Calculated properties

Crystal, Case, Functional, Remark, BE(C 1s) relative to E_vac of the surface prior to adsorption (single-line experimental calibration) [eV]
amorphous SiO2 bearing 4.1 fluorine atoms per square nanometer, "C atom (in CH3; bonded to 3 H, and to Si of the surface) of reacted AlMe2Cl (split into CH3AlCl (on O) and CH3 (on Si)), adsorbate coverage of 0.69 per nm²", r2SCAN ΔSCF on r2SCAN+rVV10 geometries, "its lab check passed, but had no case like this; one small patch, and a learned potential made the glass; the surface is metastable, as it has a lower form; other products may be lower", 290.53